Within LAK on r2SCAN geometries, an H atom (of a hydroxyl; nearest O at 1.009 and 1.59 Å; its O has Ga at 1.95 Å (which has 5 O), Zn at 2.03 Å (5 O), In at 2.26 Å (5 O)) at an O vacancy holding two H (charge +2; as one H on metal and a hydroxyl; the missing O was bonded to 2 In, 1 Ga and 1 Zn; nearest metals Ga at 2.0 Å, In at 2.2 Å, Zn at 2.5 Å, In at 2.5 Å and Zn at 3.2 Å) in amorphous InGaZnO4 (remark: such values missed their lab check, which had only other elements; a learned potential made the glass) is found to have a ²H NMR quadrupolar coupling parameter C_Q of 0.169 MHz and an asymmetry η_Q of the quadrupole coupling tensor of 0.03.